First-principles data

| Compound | Symmetry | System | Theory | Ionization energy [eV] |
|---|---|---|---|---|
| Ga5P2As3(100) | Imm2, No. 44 | film thickness 7.9 Å | GGA-PBEsol | 5.11 |
| PbSnSSe(11-20) | R3m, No. 160 | film thickness 6.4 Å | HSE06@PBE | 4.68 |